Simulation summary

## orthorhombic Br (Immm)
RPA@r2SCAN results
remark: doubtful: it includes the strain energy of another functional's geometry
E − E(Cmce): 231.1 meV/atom

## cubic CSe₂ (Pa-3)
SOGGA11 results
remark: doubtful: it includes the strain energy of another functional's geometry
E − E(Cmce): 887.4 meV/atom